Task: estimate the G0W0@HSE06 with spin-orbit coupling result for monoclinic AuSe [P2₁/c, no. 14] (start: HSE06).
Answer: energy margin of the class assignment at the G0W0 level 0.52 eV and E_inv (G0W0, negative for inverted bands) 0.52 eV

Task: estimate the a fit to the RPA's screening (on r²SCAN's bands) result for triclinic AlMg₂F₇ [P1̄, no. 2].
Answer: reciprocal screening length 1.50 Å⁻¹